Calculated properties

formula & symmetry & case & theory & remark & result \\
\hline
Rb₂MnI₆ & Fm3̄m & V_I×, 36 atoms/cell & DFT-PBEsol & doubtful: the moment doesn't fit the electron count, so bands are partly filled on this k-mesh & calculated electronic gap between occupied and empty levels 0.000 eV \\
SrSi₆ & Cmcm & Al_Si (site 2 of 3), 1 in every 36 substituted & hybrid DFT (HSE06) & - & DOS near E_F (about ±0.4 eV) 0.220 states/eV per atom \\
RbKBa₄Bi₂O₁₀ & C2/m & - & r2SCAN+D4 & - & m_e* 0.76 m_0 \\
Ca2Zn2In & P4/mbm & - & DFT (r2SCAN) & - & DOS near E_F (about ±0.4 eV) 0.546 states/eV per atom \\
Sr₂RuPt₃Ge₄ & P4̄m2 & Ag_Pt (4-fold site), 1 in every 9 substituted & DFT-PBEsol & doubtful: it relaxed to a cell whose proportions differ from the given one's by over 8% & DOS near E_F (about ±0.4 eV) 0.451 states/eV per atom \\
ZrIrAs & Imm2 & - & DFT-PBEsol & - & DOS near E_F (about ±0.4 eV) 0.438 states/eV per atom \\
CoPt₅ & P4/mmm & (110) surface, 7.7 Å slab & PBEsol+DMFT & - & long-time d-shell moment in the paramagnet (maximum over sites) 1.792 μ_B; largest equal-time local magnetic moment of any d shell 1.989 μ_B \\
MgZr₃Ti₂ & P4/mmm & (110) surface, 6.4 Å slab & hybrid DFT (HSE06) & doubtful: it includes the strain energy of another functional's geometry & specific surface energy 1.62 J/m^2 \\
CaSc₂Zn₉ & C2/m & (100) surface, 8.5 Å slab & BLYP & - & DOS near E_F (about ±0.2 eV) 0.693 states/eV per atom \\
Sc₂SbSe & Pnma & (001) surface, 6.7 Å slab & optB88-vdW & - & DOS near E_F (about ±0.2 eV) 1.254 states/eV per atom \\
Sc₈Se₃S₄ & C2/m & Seᵢ×, 30-atom supercell, elemental reference states & DFT-PBEsol & - & defect formation enthalpy ΔH_f -3.41 eV \\
RbHg₂InTe₄ & I222 & (010) surface, 13.2 Å slab & HISS+SOC & - & ionization energy 6.08 eV \\